Computed values

- Ba2F6Mg in I4/mmm: r²SCAN ΔHf -4.07 eV atom⁻¹
- ilmenite-type sodium manganese trichloride: LDA ΔHf -1.53 eV atom⁻¹; vs lab value: formation enthalpy -214.5 kcal/mol (298 K, solution calorimetry)
- ordered Mg0.2Cd0.8S in I-4m2: LDA ΔHf -0.82 eV atom⁻¹
- discandium carbide in R-3m: LDA ΔHf -0.51 eV atom⁻¹